First-principles data

When MgHg2ZnSe4 (space group Pmm2) (on the lattice of MgHg2ZnS4) is calculated with HSE06@PBE, the calculated band gap is 1.33 eV.
When InNaO (space group P-42m, No. 111) is calculated with DFT-PBE, the calculated band gap is 0.00 eV.